[ωB97M-V//r2SCAN+rVV10] surface-fluorinated monoclinic HfO₂(1̄11) (F coverage: 18.3 atoms/nm²), reaction Hf* + 4 F* + pyridine(g) → Hf vacancy + HfF4(py)(g) (py = pyridine) at a top Hf atom (originally bonded to 6 F; already out on the surface, 6.3 Å from its lattice site), reconstructed surface, 1.31 nm² cell (remark: not checked against measurements; the surface has many rebuilt forms, and lower ones may exist; the surface is metastable, as it has a lower form): overall reaction energy per atom removed = 1.40 eV
[RPBE//r2SCAN+rVV10] (101̄0)-oriented LaCl₃ surface, reaction La* + 3 Cl* + 3 HCOOH(g) → La vacancy + La(HCOO)3(g) + 3 HCl(g) at a top La atom (originally bonded to 8 Cl), 1.96 nm^2 surface supercell (remark: r2SCAN+rVV10 missed its lab check on which materials etch): overall reaction energy per atom removed = 2.18 eV
[RPBE//r2SCAN+rVV10] α-AlF₃(011̄2), five-coordinated site, reaction Al* + 3 F* + CH3COOH(g) → Al vacancy + AlF2(CH3COO)(g) + HF(g) at a top Al atom (originally bonded to 5 F), 1.92 nm^2 surface supercell (remark: r2SCAN+rVV10 missed its lab check on which materials etch): overall reaction energy per atom removed = 2.93 eV
[ωB97M-V//r2SCAN+rVV10] bulk SnF4 (I4/mmm), etch reaction SnF4(s) + CO(g) → SnF4(CO)(g) (remark: only r2SCAN+rVV10 has a lab check's verdict): overall reaction energy per atom removed = 1.69 eV
[rev-vdW-DF2//r2SCAN+rVV10] bulk ScF3 (Pm-3m), etch reaction ScF3(s) + 2 NH3(g) → ScF(NH2)2(g) + 2 HF(g) (remark: only r2SCAN+rVV10 has a lab check's verdict): overall reaction energy per atom removed = 5.87 eV
[ωB97M-V//r2SCAN+rVV10] HfF₄ bulk (C2/c), etch reaction HfF4(s) + 3 H2O(g) → HfF(OH)3(g) + 3 HF(g) (remark: only r2SCAN+rVV10 has a lab check's verdict): overall reaction energy per atom removed = 4.28 eV